Computed values

ωB97M-V without VV10//ωB97X-D3(BJ) predicts that gaseous SnMe3(SiCl3) (name: trimethyl(trichlorosilyl)tin) (remark: not checked against measurements) has an average static electronic dipole polarizability of 21.8 Å3.
PBE0-D3(BJ)//ωB97X-D3(BJ) predicts that the removal of one chlorine atom from an isolated Zr(SiH$_{3}$)Cl$_{3}$ molecule to leave Zr(SiH$_{3}$)Cl$_{2}$ (remark: not checked against measurements) has a bond dissociation energy (BDE) at 0 K of 5.10 eV.
transition-state theory on HSE06-D3(BJ)//r²SCAN+rVV10 gives tetrakis(dimethylamido)hafnium adsorbed on a full inhibitor layer of tris(dimethylamino)(methyl)silane (bound by SiMe(NMe2)3 + H* → SiC5H15N2* + C2H7N; 1.4 per nm²), less one molecule per cell, on amorphous SiO$_{2}$ surface bearing 4.1 OH groups per nm² (1.45 nm² cell) (remark: not checked against measurements; one patch of a glass that a learned potential made; the slab has a lower form; with estimated vibrations) an Arrhenius activation energy of molecular desorption at 250 °C of 1.22 eV, a log10 of the first-order rate constant for molecular desorption in s⁻¹ at 150 °C of 4.6, a log10 of the first-order rate constant for molecular desorption in s⁻¹ at 250 °C of 7.4 and a log10 of the first-order rate constant for molecular desorption in s⁻¹ at 350 °C of 9.2.
HSE06 on r²SCAN geometries predicts that a Ga atom (neighbours O at 1.80, 1.82, 1.91 and 2.06 Å; H at 1.94 Å; nearest metal Ga at 2.85 Å; 1.85 Å from the defect) at an O vacancy holding two H (charge +1; as H2; the missing O was bonded to 4 Ga; nearest metals Ga at 1.9 Å, Ga at 2.2 Å, Ga at 2.3 Å, Ga at 2.3 Å and Ga at 3.3 Å) in amorphous InGaO_x (In/Ga = 1/2) (remark: a learned potential made the glass; this form is never the stable one in HSE06) has a local s spin magnetization inside the PAW sphere of 0.009 electrons, an atomic p spin population (PAW sphere) of 0.023 electrons and a d contribution to the atomic spin moment inside the PAW sphere of 0.010 electrons.
HSE06 (partly with r²SCAN force constants) + T-matrix and Boltzmann transport gives As on Si's site in beta-Si3N4 in P63/m (charge +1, no free-carrier scattering, 1e20 defects/cm³, averaged over directions) (remark: the same calculation in r2SCAN missed its lab check on dopants that give free carriers; the defect's scattering is probably a little low; this method makes the pure crystal's conductivity far too high) a LTC at 300 K with a 20 nm boundary MFP of 20.0 W/(m K), a LTC at 300 K with a 100 nm boundary MFP of 41.4 W/(m K) and a LTC at 300 K with a 1000 nm boundary MFP of 76.0 W/(m K).
PBEsol predicts that the band of the Si-H stretch of SiH bonded to Ge and two Si (one mode per cell) at the reacting site before the step SiH4(g) → SiH3* + H* (at two bonded surface atoms (bare Ge and bare Ge)) on Si(110) surface with all other sites capped by H (1.3 nm² cell) (remark: not checked against measurements; rough, from few k-points) has an integrated IR absorption intensity per cell, summed over both in-plane polarisations of 60 km/mol.
PBEsol on HSE06 geometries gives C replacing O neighboring a H interstitial (C$_{O}$–H$_{i}$) in monoclinic HfO$_{2}$ (charge 0, spin 1/2, on the O site with 3 Hf at a mean 2.08 Å, about C1 symmetry, nucleus: O with 3 Hf at 2.05 to 2.13 Å, 2.86 Å from the atom with the most spin) (remark: this charge is never the stable one) an isotropic ¹⁷O hyperfine constant A$_{iso}$ of -10.1 MHz, an anisotropic ¹⁷O hyperfine coupling constant b (A∥ = a + 2b) of -5.66 MHz, a ¹⁷O C$_{Q}$ of -0.64 MHz and an atomic spin population (Voronoi partitioning) of 0.041 electrons.
r²SCAN+rVV10 gives the reaction pyridine → C5H4N* + H* (by C-H scission) on clean TiSi$_{2}$(001) with the C54 structure (1.57 nm² cell) (remark: other bonds change too; the slab has a lower form) a d$_{TS}$(C–H) of the bond cleaved in the reaction of 1.37 angstrom, a lower bound on the saddle-point imaginary frequency of 734 cm-1 and a ZPE correction to E$_{TS}$ (reference: separated reactants) of -0.17 eV.
r²SCAN + spin-orbit coupling + Boltzmann transport with a constant mean free path predicts that NbRh in P2/m, No. 10 (r2SCAN structure, axes b < a < c) (remark: the same calculation in r2SCAN missed its lab check; the lattice has imaginary phonons at 295 K in one or more functionals) has an apparent carrier concentration from the magnitude of the mean Hall coefficient at 295 K of 10.3 ×10²² cm⁻³ and a 295 K Hall mobility per nm of MFP of 0.767 cm2/V·s.
transition-state theory on r²SCAN+rVV10 gives tricarbonyl(trimethylenemethane)ruthenium adsorbed on a full inhibitor layer of bis(dimethylamino)dimethylsilane (bound by SiMe2(NMe2)2 → SiC6H17N2* + ½ H2; 2.0 per nm²), less one molecule per cell, on Mo(110) (clean surface) (1.54 nm² cell) (remark: not checked against measurements; the adsorbed molecule has taken so much charge that it has all but reacted; the inhibitors move aside, over an unknown barrier; with estimated vibrations) an Arrhenius activation energy of molecular desorption at 250 °C of 5.55 eV, a log₁₀ of the Arrhenius prefactor for desorption of the intact molecule, in s⁻¹, at 250 °C of 19.8, a log10 of the first-order rate constant for molecular desorption in s⁻¹ at 150 °C of -46.4, a log10 of the first-order rate constant for molecular desorption in s⁻¹ at 250 °C of -33.7 and a log10 of the first-order rate constant for molecular desorption in s⁻¹ at 350 °C of -25.1.
DD-RSH-CAM gives interstitial Ta in InAl7N8 in Cm (an ordered alloy) (remark: a lower state may be missing; this method missed its lab check on levels) a ZPL of the conduction-band-to-defect transition (initial charge state +4) of 3.03 eV, an E$_{rel}$ (e⁻ capture at q = +4) of 0.84 eV, a mean phonon energy ħω for electron capture at q = +4 of 83 meV, a lower-bound estimate of the Huang–Rhys parameter S for electron trapping in charge state +4 of 10.2, a classical CC-diagram barrier to nonradiative electron trapping by a defect of charge +4 of 1.41 eV and a peak emission energy E$_{em}$ for electron capture at charge +4 (if radiative) of 2.19 eV.
PBEsol on HSE06 geometries predicts that N replacing O (NO) in ZnO (charge +1, spin 1, about C1 symmetry, nucleus: Zn with 3 O at 1.93 to 1.96 Å and 1 N at 2.01 Å, 2.01 Å from the atom with the most spin, mean of 2 alike) (remark: this charge is never the stable one; the isotropic part lacks core polarization) has an isotropic hyperfine coupling constant of ⁶⁷Zn of -14.2 MHz and a Zn-67 anisotropic HFCC A$_{dip}$ (A∥ = A$_{iso}$ + 2A_dip) of 2.17 MHz.
binary-encounter-Bethe (BEB) theory on Hartree-Fock orbitals with an ωB97M-V threshold gives gaseous SiF2Br2 (name: dibromodifluorosilane) (remark: not checked against measurements) a total EI cross section (100 eV) of 10.7 Å², a total EI cross section (200 eV) of 8.62 Å², a total EI cross section (500 eV) of 5.17 Å² and a total EI cross section (1000 eV) of 3.16 Å².
rev-vdW-DF2 predicts that N$_{2}$(a) → 2 N(a) over Rh(111) has a length of the breaking N-N bond at the TS of 1.67 angstrom, a transition-state imaginary-mode wavenumber with immobile slab atoms, sign dropped of 620 cm-1, a net QTAIM charge on the adsorbate in the transition state of -1.01 e and a ΔE$_{ZPE}$‡ for the forward reaction of -0.09 eV.
RPBE//rev-vdW-DF2 gives RuO$_{3}$(OH)* dissociation into RuO$_{3}$* and OH* on Ru(10$\bar{1}$5) (remark: this method puts whole depositions too far uphill) a reaction energy with each species adsorbed separately of -0.85 eV.
RPBE on rescaled rev-vdW-DF2 geometries gives S in place of one W atom 3.1 Å below the W(100) surface (remark: the same calculation in rev-vdW-DF2 missed its lab check on pure metals) a substitution energy ΔE$_{sub}$ (S reservoir: H$_{2}$S gas minus H$_{2}$, W reservoir: solid W) of 2.62 eV and a solute segregation energy (zero at the corresponding site 4.6 Å deep, negative where this site is more stable) of -0.68 eV.
HSE06 on r²SCAN+rVV10 geometries predicts that rock salt GaN with Mg on 2.08% of the cation sites and O on 2.08% of the anion sites (stress-free, one quasi-random Ga47MgN47O cell) (remark: the same calculation in r2SCAN+rVV10 missed its lab check) has an energy relative to the wurtzite-type (B4) structure of 916.1 meV per formula unit.
r²SCAN+rVV10 predicts that SiMe2Cl2 adsorbed on bare NiSi(010), in the setting Pnma, whose b is the shortest axis (coverage 0.89 per nm², reacted: split into SiC2H6Cl (on Ni and Si) and Cl (on Si), 1 Si-Cl bond opened) (remark: not checked against measurements; the thin slab distorts; the surface is metastable, as it has a lower form; other products may be lower) has an E$_{ads}$ for reactive adsorption from the gas phase (negative if exothermic) of -1.99 eV.
ωB97M-V/SMD//B3LYP-D4 gives the SiON wet-etch step in which HF$_{2}$⁻ cleaves the Si-N bond of the model cluster Si(NHSiH$_{3}$)(OSiH$_{3}$)(OH)-NHSiH$_{3}$ in water (3 further explicit waters, etchant at 1 mol/L, associative path) (remark: this method missed its lab check; ωB97M-V's Si-N barriers are far below those from measured etch rates) a Gibbs free energy barrier at 25 °C (largest rise from the reactants or any preceding minimum) of 43.0 kJ/mol, a log₁₀(k$_{TST}$/s⁻¹) per bond (25 °C, [etchant] = 1 M) of 5.3 and a decimal logarithm of the second-order Eyring rate coefficient per bond in dm³ mol⁻¹ s⁻¹ at 25 °C and infinite dilution of 5.3.
r²SCAN with half a core hole gives an O atom (neighbours Ga at 1.89 Å (which has 4 O), In at 2.14 Å (6 O), In at 2.18 Å (5 O), In at 2.47 Å (6 O)) in a-InGaZnO (In:Ga:Zn = 1:2:1) (defect-free, quenched sample 4, 1 eV broadening, energy scale calibrated to ZnO's measured peak) (remark: such values missed their lab check; a learned potential made the glass) an O K-edge absorption onset at a cross section of 0.25 Mb of 531.79 eV, a center of mass of the O K-edge XAS spectrum between 528 and 548 eV of 538.51 eV, an oxygen K-edge absorption peak energy (1st of 3 peaks) of 533.6 eV, an O K-edge absorption peak energy (2nd of 3 peaks) of 538.1 eV and a photon energy at the 3rd of 3 O K-edge absorption maxima of 539.7 eV.
r²SCAN-D4//ωB97X-D3(BJ) predicts that the reactant complex of the gas-phase oxygen transfer Co(CO)3 + N2O → CoO(CO)3 + N2 (doublet) (remark: not checked against measurements; spin-contaminated) has an enthalpy at 298 K with respect to the infinitely separated reactants of -52.5 kJ/mol.
r²SCAN on HSE06 geometries gives B on Ga's site in wurtzite GaN in P63mc (charge +1, spin 1/2, about C3v symmetry, nucleus: N with 4 Ga at 1.94 to 1.95 Å, 2.98 Å from the atom with the most spin, mean of 3 alike) a ¹⁴N nuclear quadrupole coupling constant of 0.23 MHz and an atomic spin population (Voronoi partitioning) of 0.049 electrons.
r²SCAN+rVV10//PBE0-D3(BJ) predicts that the gas-phase reaction Pt(MeCp)(CH3)3 → Pt(CH3)2 + cyclo[C(CH3)CHCH(CH3)CHCH] (remark: not checked against measurements) has a ΔH$_{r}$(T = 298 K) of 154.9 kJ/mol.
HSE06 on r²SCAN geometries gives a Ga atom (bonded to 4 O; to 5 O without the defect; 2.49 Å from the defect) at an O vacancy holding two H (charge +2; as one H on metal and a hydroxyl; the missing O was bonded to 2 Ga and 1 Zn; nearest metals Ga at 2.0 Å, Zn at 2.1 Å, Ga at 2.5 Å, Ga at 3.1 Å and In at 3.4 Å) in amorphous InGaZnO$_{4}$ (remark: such values missed their lab check; a learned potential made the glass) a ⁷¹Ga quadrupolar coupling constant C_Q of 16.0 MHz.